DFT results

| formula | space group | system | method | remark | result |
|---|---|---|---|---|---|
| TiCo2Al2 (110) surface | No. 107 | slab thickness = 6.0 Å | PBEsol | - | density of states within about 0.2 eV of the Fermi level 0.972 states/eV per atom |
| thorium diantimonide (ThSb2) | - | (100)-cut slab, t ≈ 9 Å, outermost Sb atoms replaced with P | r2SCAN | doubtful | density of states within about 0.2 eV of the Fermi level 0.596 states/eV per atom |
| FeB-type hafnium monosilicide (100) surface | - | slab thickness = 13.7 Å | PBEsol | - | density of states within about 0.2 eV of the Fermi level 0.473 states/eV per atom |
| In3NPAs | No. 156 | - | PBEsol | - | density of states within about 0.2 eV of the Fermi level 0.123 states/eV per atom |
| CoAl | - | (110) film, about 10 Å thick, with Pt for the outermost Al | r2SCAN+rVV10 | - | density of states within about 0.2 eV of the Fermi level 0.578 states/eV per atom; spin polarisation near the Fermi level -40.03 %; largest spin moment on one atom 1.878 μB |
| VPtNi | No. 44 | - | RPBE | - | density of states within about 0.2 eV of the Fermi level 0.836 states/eV per atom; mean Fermi velocity 3.478 10⁵ m/s |
| TiCoCuAl (110) surface | No. 99 | slab thickness = 5.9 Å | RPBE | - | density of states within about 0.2 eV of the Fermi level 0.643 states/eV per atom |
| TaHfSe4 | P2/m | sheet, 1 layer | LDA | - | density of states within about 0.2 eV of the Fermi level 0.372 states/eV per atom |
| NbSTe | No. 160 | nanosheet, 2-layer slab | PBE+D3(BJ) | - | density of states within about 0.2 eV of the Fermi level 1.089 states/eV per atom |
| Ga2CO (11-20) surface | No. 156 | slab thickness = 5.0 Å | PW91 | - | density of states within about 0.2 eV of the Fermi level 0.149 states/eV per atom |
| tungsten disilicide (WSi2) | - | (001)-cut slab, t ≈ 12 Å, outermost Si atoms replaced with Ge | PBE | - | density of states within about 0.2 eV of the Fermi level 0.607 states/eV per atom |
| hexagonal close-packed lutetium (0001) surface | - | slab thickness = 13.4 Å | PBE | doubtful: the cell isn't fully relaxed | density of states within about 0.2 eV of the Fermi level 2.309 states/eV per atom |
| MnP-type palladium monosilicide | - | - | r2SCAN | - | density of states within about 0.2 eV of the Fermi level 0.223 states/eV per atom |
| 2H-niobium disulfide | No. 194 | nanosheet, number of layers: 1 | PBE+D3(BJ) | - | density of states within about 0.2 eV of the Fermi level 0.860 states/eV per atom |
| C54-titanium disilicide (010) surface | - | slab thickness = 6.2 Å | AM05 | - | density of states within about 0.2 eV of the Fermi level 0.631 states/eV per atom |
| hcp yttrium (0001) surface | No. 194 | slab thickness = 13.9 Å | LDA | - | density of states within about 0.2 eV of the Fermi level 2.145 states/eV per atom |